Calculated properties

Crystal; System; Functional; Result
intermediate in the aqueous oxidation of the Si-P bond of SiH2(OH)-PH2 (a cluster model of phosphorus-doped silicon) by H2O2 with F⁻; "3 further explicit waters, etchant at 1 mol/L, its parts already together, multistep oxidation; at this point: adduct"; ωB97M-V/SMD//B3LYP-D4; "Si-P Wiberg bond order (bond to the leaving group) 0.90; intrinsic atomic orbital charge on the central Si 1.03 e; intrinsic atomic orbital charge on the leaving P -0.22 e"
first transition state in the aqueous cleavage of the Si-P bond of SiH2(OH)-PH2 (a cluster model of phosphorus-doped silicon) by water (helped by NH3); "3 further explicit waters, etchant at 1 mol/L, associative path; at this point: Si-O forms and H transfer"; ωB97M-V/SMD//B3LYP-D4; "Si-P Wiberg bond order (bond to the leaving group) 0.90; intrinsic atomic orbital charge on the central Si 1.01 e; intrinsic atomic orbital charge on the leaving P -0.20 e; Si-O Wiberg bond order (forming bond) 0.36"